DFT results

Fe6Co5Ni [Pmmm], +0.8% uniaxial strain along [010] by MACE-MPA-0 (machine-learned potential) → energy relative to the unstrained cell 0.351 meV/atom, uniaxial stress, positive in tension 1.185 GPa
rhombohedral tungsten disulphide, +1% biaxial strain in the (10-10) plane by PBE+D3(BJ) → energy relative to the unstrained cell 1.674 meV/atom, mean in-plane stress, positive in tension 1.503 GPa
hexagonal boron nitride, +1% uniaxial strain along [11-20] by DFT-LDA → energy relative to the unstrained cell 2.318 meV/atom, uniaxial stress, positive in tension 8.640 GPa
CsRbTeI6 [F-43m], +4.5% uniaxial strain along [001] by PET-OMat-S (machine-learned potential) → energy relative to the unstrained cell 2.651 meV/atom, uniaxial stress, positive in tension 0.351 GPa
InSbTe3, sheet, -2% uniaxial strain along a shortest lattice vector by PET-MAD-S 1.6 (machine-learned potential) (remark: doubtful: the cells may differ in a second way, such as a distortion that only some of them made, so their differences needn't come from the stated change) → energy relative to the unstrained cell -3.402 meV/atom, uniaxial stress, positive in tension -0.033 N/m
MnP-type NiSi [Pnma], +1% biaxial strain in the (001) plane by GFN1-xTB (tight binding) (remark: doubtful: it relaxed to a cell whose proportions differ from the given one's by over 8%) → energy relative to the unstrained cell 0.611 meV/atom, mean in-plane stress, positive in tension 1.137 GPa
ordered Cd0.5Zn0.5Se0.75Te0.25 [Cm], -4.5% biaxial strain in the (001) plane, other dimensions held by r2SCAN meta-GGA (remark: doubtful) → energy relative to the unstrained cell 45.15 meV/atom
Ba2LaNbO6 [C2/m], +1.5% biaxial strain in the (010) plane, other dimensions held by DFT (PBEsol) → energy relative to the unstrained cell 6.046 meV/atom, mean in-plane stress, positive in tension 4.273 GPa
KYS2 [R-3m], +1.5% biaxial strain in the (0001) plane by PET-OMat-S (machine-learned potential) → energy relative to the unstrained cell 3.624 meV/atom, mean in-plane stress, positive in tension 1.454 GPa
hexagonal lanthanum(III) oxide [P-3m1], -1.5% biaxial strain in the (11-20) plane by DFT (PBEsol) → energy relative to the unstrained cell 3.712 meV/atom, mean in-plane stress, positive in tension -2.369 GPa
Fe2CoNi [P4/mmm], -0.75% uniaxial strain along [100] by DFT (PBE) (remark: doubtful: it includes the strain energy of another functional's geometry) → energy relative to the unstrained cell 1.868 meV/atom
ordered W0.25Mo0.75S1.5Se0.5 [P3m1], +1.5% biaxial strain in the (0001) plane by PBE+D3(BJ) → energy relative to the unstrained cell 6.257 meV/atom, mean in-plane stress, positive in tension 3.856 GPa